Computed values

Q: What does r²SCAN with half a core hole give for an O atom (neighbours Ga at 1.91 Å (which has 4 O), In at 2.17 Å (6 O), In at 2.20 Å (5 O), In at 2.27 Å (6 O)) in non-crystalline InGaZnO4 formed by cooling at 270 kelvin per picosecond (defect-free, quenched sample 6, 1 eV broadening, energy scale calibrated to ZnO's measured peak) (remark: not checked against measurements; a learned potential made the glass)?
A: The maximum cross-section σ_max of the 1st of 3 O K-edge absorption peaks is 1.55 Mb, the O K-edge absorption cross section at the 2nd of 3 peaks is 0.91 Mb and the maximum cross-section of the 3rd of 3 peaks in the O K-edge absorption spectrum is 0.94 Mb.